DFT results

A Zn atom (neighbours O at 1.89, 1.96 and 2.11 Å; H at 1.59 Å; nearest metal Ga at 2.92 Å; 1.59 Å from the defect) at interstitial H (charge -1; as H on metal; nearest metals Zn at 1.6 Å, In at 1.9 Å, Zn at 2.6 Å, Ga at 3.0 Å and In at 3.3 Å) in amorphous form of InGaZnO₄ was studied in LAK on r2SCAN geometries (remark: such values missed their lab check; a learned potential made the glass; usually not the lowest form at this charge), where its electric quadrupole interaction constant C_Q(⁶⁷Zn) equals 26.2 MHz and its quadrupolar asymmetry equals 0.87.